Calculated properties

compound, symmetry, system, functional, remark, result
HoAu2, I4/mmm, -, WC, doubtful, density of states N(E) averaged over approximately EF ± 0.2 eV 6.077 states/eV per atom; avg. Fermi velocity vF 0.480 10⁵ m/s; spin polarization near EF -94.65 %
CaNiSi2, P63/mmc, -, DFT (PBEsol), -, density of states N(E) averaged over approximately EF ± 0.2 eV 0.322 states/eV per atom; G_Hill 56.26 GPa; E_Hill 139.5 GPa; stiffness matrix element C11 210.3 GPa; stiffness matrix element C12 98.03 GPa; stiffness matrix element C13 39.08 GPa
Ti2ZnO, Cmcm, "(001) slab, slab thickness = 10.3 Å", HSE06 hybrid DFT, -, density of states N(E) averaged over approximately EF ± 0.2 eV 0.410 states/eV per atom
CoIn8, P-62m, "(10-10) slab, slab thickness = 6.7 Å", DFT-LDA, doubtful, density of states N(E) averaged over approximately EF ± 0.2 eV 0.742 states/eV per atom
TaSiP, P4/nmm, "(100) slab, slab thickness = 8.5 Å", HSE06 hybrid DFT, -, density of states N(E) averaged over approximately EF ± 0.2 eV 0.321 states/eV per atom
BaRh2In, -, "(10-10) film, thickness: approx. 12 Å, indexing: ordered cell, substitution: Co for outermost Rh", HSE06 hybrid DFT, -, density of states N(E) averaged over approximately EF ± 0.2 eV 0.439 states/eV per atom; spin polarization near EF -6.35 %; largest local magnetic moment (spin contribution) 2.006 Bohr magnetons
MnSeF, P3m1, "sheet, layer count 3", rVV10, -, density of states N(E) averaged over approximately EF ± 0.2 eV 0.360 states/eV per atom; spin polarization near EF 99.74 %; largest local magnetic moment (spin contribution) 3.795 Bohr magnetons
WRh4Pt4, I4/mmm, "(100) slab, slab thickness = 8.2 Å", r2SCAN meta-GGA, -, density of states N(E) averaged over approximately EF ± 0.2 eV 1.482 states/eV per atom
AuAsTe, P21/c, "(001) slab, slab thickness = 12.9 Å", DFT (PBEsol), -, density of states N(E) averaged over approximately EF ± 0.2 eV 0.401 states/eV per atom
Rh2CuAl, Fm-3m, "(110) slab, slab thickness = 8.3 Å", HSE06 hybrid DFT, -, density of states N(E) averaged over approximately EF ± 0.2 eV 0.439 states/eV per atom
Pt8PdAl2, C2/m, "(100) slab, slab thickness = 13.3 Å", r²SCAN+SOC, -, density of states N(E) averaged over approximately EF ± 0.2 eV 0.737 states/eV per atom
Sc4IrCoNi2, R-3m, "(11-20) slab, slab thickness = 6.6 Å", r2SCAN meta-GGA, -, density of states N(E) averaged over approximately EF ± 0.2 eV 0.714 states/eV per atom
MgMnRhPt, F-43m, -, HSE06 hybrid DFT, -, density of states N(E) averaged over approximately EF ± 0.2 eV 0.222 states/eV per atom; spin polarization near EF -22.98 %; largest local magnetic moment (spin contribution) 4.259 Bohr magnetons
Fe2Ir, C2/m, "(100) surface, 12.5 Å film", BEEF-vdW, -, density of states N(E) averaged over approximately EF ± 0.2 eV 1.098 states/eV per atom; spin polarization near EF -4.50 %; largest local magnetic moment (spin contribution) 2.944 Bohr magnetons
FeCo2Pt5Ni2, P4/mmm, "(110) slab, slab thickness = 7.6 Å", BEEF-vdW, -, density of states N(E) averaged over approximately EF ± 0.2 eV 1.270 states/eV per atom; spin polarization near EF -53.08 %; largest local magnetic moment (spin contribution) 3.084 Bohr magnetons
Nb5W3, P4/mmm, "(110) slab, slab thickness = 9.1 Å", r²SCAN+SOC, -, density of states N(E) averaged over approximately EF ± 0.2 eV 0.920 states/eV per atom
Ca4Zn3In, I4/mmm, "(100) surface, 13.0 Å film", DFT (PBEsol), -, density of states N(E) averaged over approximately EF ± 0.2 eV 0.714 states/eV per atom
VMo, Pm-3m, "(110) surface, 8.6 Å film", HISS+SOC, -, density of states N(E) averaged over approximately EF ± 0.2 eV 0.538 states/eV per atom
BaGa2Ge2, I4/mmm, "(100) slab, slab thickness = 17.8 Å", WC, -, density of states N(E) averaged over approximately EF ± 0.2 eV 0.392 states/eV per atom
La3Co, Pnma, "(001) surface, 6.5 Å film", r2SCAN meta-GGA, -, density of states N(E) averaged over approximately EF ± 0.2 eV 1.260 states/eV per atom
Au2Sn3, R-3c, -, DFT-LDA, -, density of states N(E) averaged over approximately EF ± 0.2 eV 0.447 states/eV per atom
Co2Ag2Cu, C2/m, -, HSE06 hybrid DFT, -, density of states N(E) averaged over approximately EF ± 0.2 eV 0.271 states/eV per atom; spin polarization near EF -22.25 %; largest local magnetic moment (spin contribution) 2.174 Bohr magnetons
AuAg2SiSe4, I-42m, -, BEEF-vdW, -, density of states N(E) averaged over approximately EF ± 0.2 eV 0.670 states/eV per atom
HfGe2, P6222, "(0001) slab, slab thickness = 7.0 Å", HSE06 hybrid DFT, doubtful, density of states N(E) averaged over approximately EF ± 0.2 eV 0.506 states/eV per atom
PdNiCuIn2, P3m1, "(11-20) surface, 8.6 Å film", TM, doubtful, density of states N(E) averaged over approximately EF ± 0.2 eV 0.579 states/eV per atom
PdNiGeSi, Pmc21, "(010) slab, slab thickness = 17.8 Å", r2SCAN meta-GGA, -, density of states N(E) averaged over approximately EF ± 0.2 eV 0.409 states/eV per atom
Ir3Ni, P4/mmm, "(110) slab, slab thickness = 7.6 Å", r²SCAN+rVV10, -, density of states N(E) averaged over approximately EF ± 0.2 eV 1.523 states/eV per atom
TaIr2, I41/amd, "(001) slab, slab thickness = 12.0 Å", DFT (PBEsol), -, density of states N(E) averaged over approximately EF ± 0.2 eV 0.635 states/eV per atom
CrMoCN, P3m1, "(11-20) surface, 7.0 Å film", r2SCAN meta-GGA, -, density of states N(E) averaged over approximately EF ± 0.2 eV 0.585 states/eV per atom
ordered Ta1.5Nb0.5Mn, -, "(110) film, ~9 Å thick ({110} of the parent cubic lattice), outermost Mn replaced by Ti", HSE06 hybrid DFT, -, density of states N(E) averaged over approximately EF ± 0.2 eV 0.795 states/eV per atom
MnCu4S5, I-4, "(100) slab, slab thickness = 16.2 Å", BEEF-vdW, -, density of states N(E) averaged over approximately EF ± 0.2 eV 0.449 states/eV per atom; spin polarization near EF 39.19 %; largest local magnetic moment (spin contribution) 1.940 Bohr magnetons
ZrTi6Ge4, R-3m, "(0001) slab, slab thickness = 7.0 Å", HSE12s, -, density of states N(E) averaged over approximately EF ± 0.2 eV 0.795 states/eV per atom